Q: What does r2SCAN give for NiAs-type BaO?
A: The ΔHf is -2.74 eV atom⁻¹.
As measured, BaO (Fm-3m) has a formation enthalpy of -553.5 kJ/mol, or -2.868 eV/atom.

Q: What does PBEsol give for 2H-Al3InN4 (thickness 20 µm, doping 4e15 cm⁻³)?
A: The excess energy over the binary phases is 61.5 meV atom⁻¹.